DFT results

compound & case & functional & remark & activation energy relative to the separately adsorbed reactants [eV] \\
\hline
the reaction WBr5* + SiI3* → WBr4* + SiBrI3* on Si-terminated tetragonal WSi2(112) & - & RPBE//rev-vdW-DF2 & only an estimate, as no saddle converged & 1.27 \\
MoF$_6$* + Al* -> MoF$_5$* + AlF* on Mo (111) & - & rev-vdW-DF2 & this method missed its lab check; further bonds break past the saddle & 0.62 \\
Ru(C$_2$H$_5$)* + O* -> Ru(C$_2$H$_4$)* + OH* on Ru (0001) & - & rev-vdW-DF2 & this method missed its lab check & 1.04 \\
the reaction Ir(cod)(Cp)* + O* → Ir(cyclo[CCHCHCHCH])(cod)* + OH* on Ir(111) & cod: 1,5-cyclooctadiene & RPBE//rev-vdW-DF2 & a lower path, on which other bonds change too, may exist; only an estimate, as no saddle converged & 0.60 \\
the reaction H2O* + I* → HI* + OH* on Ni/Si-terminated NiSi(111) & - & optB88-vdW//rev-vdW-DF2 & the same calculation in rev-vdW-DF2 missed its lab check & 0.55 \\
elementary step NH$_3$(ads) + O(ads) → NH$_2$(ads) + OH(ads) on the Al-terminated (100) surface of RuAl & - & RPBE//rev-vdW-DF2 & a lower minimum lies just before the saddle; the top lies below the separated reactants or products & -0.14 \\
the reaction CH2CCCHCHCH* + O* → CH2CCCHCHC* + OH* on Rh(211) & - & RPBE//rev-vdW-DF2 & - & 1.34 \\
reaction TiCpCl3* + SiCl3* → TiCpCl2* + SiCl4* on Si-terminated C54-TiSi2(111) & - & rev-vdW-DF2 & this method missed its lab check; DFT didn't follow the whole path; further bonds break past the saddle & 0.56 \\
surface reaction Al(CH$_3$)$_2$Cl(ads) + TiF$_4$(ads) → Al(CH$_3$)$_2$ClF(ads) + TiF$_3$(ads) on Al-terminated Al$_3$Ti(110) & - & rev-vdW-DF2 & this method missed its lab check; an adsorbate has partly split; only an estimate, as no saddle converged & 1.01 \\
H$_2$O* + Br* -> HBr* + OH* on W (110) & - & rev-vdW-DF2 & this method missed its lab check & 1.27 \\
the reaction Si3H8* + Br* → SiH3SiH2SiH2* + HBr* on Si-terminated NbSi2(10-12) & - & optB88-vdW//rev-vdW-DF2 & the same calculation in rev-vdW-DF2 missed its lab check; only an estimate, as no saddle converged & 1.57 \\
elementary step Ta(C$_2$H$_5$)(CH$_3$)$_3$Cl(ads) + H(ads) → Ta(CH$_3$)$_3$Cl(ads) + C$_2$H$_6$(ads) on the Al-terminated (110) surface of Al$_3$Ta & - & RPBE//rev-vdW-DF2 & a lower minimum lies just before the saddle; only an estimate, as no saddle converged & 0.38 \\
surface reaction Al(CH$_3$)$_2$Cl(ads) + ScBr$_3$(ads) → Al(CH$_3$)$_2$BrCl(ads) + ScBr$_2$(ads) on Al/Sc-terminated Al$_3$Sc(111) & - & optB88-vdW//rev-vdW-DF2 & the same calculation in rev-vdW-DF2 missed its lab check; a lower path, on which other bonds change too, may exist; only an estimate, as no saddle converged & 1.37 \\
elementary step cyclo[CCHCH$_2$CHCHCHCHCH]* + O* -> cyclo[CCCH$_2$CHCHCHCHCH]* + OH* on the Cu(111) surface & - & r2SCAN+rVV10//rev-vdW-DF2 & the same calculation in rev-vdW-DF2 missed its lab check & 0.86 \\
reaction Ti(N(CH3)2)2Cl* + AlH(CH3)2Cl* → Ti(N(CH3)2)2(CH3)Cl* + AlH(CH3)Cl* on Al-terminated γ-TiAl(110) & - & RPBE//rev-vdW-DF2 & a bond is so stretched that an adsorbate may be little more than its pieces; a lower path, on which other bonds change too, may exist; the barrier may be far too high, as the path may not begin at the reactant's lowest pose & 1.70 \\
surface step Ti(NH)I$_2$* + H* → Ti(NH)I* + HI* on the N/Ti-terminated (100) face of TiN & - & optB88-vdW//rev-vdW-DF2 & the same calculation in rev-vdW-DF2 missed its lab check; only an estimate, as no saddle converged; the top lies below the separated reactants or products & 2.09 \\